Calculated properties

We ran r²SCAN+rVV10 on a surface Al atom (bonded to 3 N, and to Cl of the adsorbate; 0.1 Å below the adsorbate-free surface's top heavy atom) beside reacted SiHCl3 (split into Cl2HSi (on Al and N) and Cl (on Al)) on bare AlN(10-10) surface (at a coverage of 1.08/nm²) (remark: other products may be lower) and found that its shortest Al–N bond is 1.76 Å, its largest bonded Al–N distance is 1.88 Å and its interatomic distance of the Al-Cl bond (substrate to adsorbate) is 2.30 Å.